Calculated properties

Formula  Symmetry  Functional  Mean density of states in a window of roughly ±0.4 eV centred on E_F [states/eV per atom]
Ta4ZrNbW2Co4  Amm2  LDA  0.965
Ti4NbWAl6  C2/m, no. 12  MS-PBEl  0.662